Calculated properties

Calculations on Y3RuPb3Ge2 (P-62m) with optB88-vdW yield an energy of formation of -0.36 eV per atom.
Calculations on CsYMnCl$_{6}$ (No. 163) with BEEF-vdW (remark: doubtful: it includes the strain energy of another functional's geometry) yield an energy of formation of -2.05 eV per atom.
With SevenNet-0 (machine-learned potential), we obtain for RbNa$_{2}$Au$_{3}$BiP (No. 160) (remark: doubtful: it relaxed to a cell whose proportions differ from the given one's by over 8%) an energy of formation of -0.38 eV per atom.
Calculations on YSc4Ni5 (P4/mmm) with MACE-MPA-0 (machine-learned potential) yield an energy of formation of -0.47 eV per atom.
With SevenNet-0 (machine-learned potential), we obtain for BaPdAgGa (R3m) an energy of formation of -0.52 eV per atom.
Calculations on ordered Rb$_{0.5}$Cs$_{0.5}$AgTe (No. 164) with r2SCAN+rVV10 (remark: doubtful: it includes the strain energy of another functional's geometry) yield an energy of formation of -0.76 eV per atom.
With r²SCAN, we obtain for Cu$_{4}$ZrSnTe$_{6}$ (No. 8) an energy of formation of -0.28 eV per atom.
Calculations on Mo4NbN4 (I4/m) with MACE-MPA-0 (machine-learned potential) yield an energy of formation of -0.36 eV per atom.
With rev-vdW-DF2, we obtain for PtNb$_{2}$S$_{6}$ (No. 1) an energy of formation of -0.89 eV per atom.
Calculations on GePbC (No. 119) with PBEsol yield an energy of formation of 0.91 eV per atom.
Calculations on KHgF$_{3}$ (No. 221) with SevenNet-l3i5 (machine-learned potential) yield an energy of formation of -2.00 eV per atom.
With HSE06, we obtain for Li$_{2}$PbSn (No. 216) an energy of formation of -0.16 eV per atom.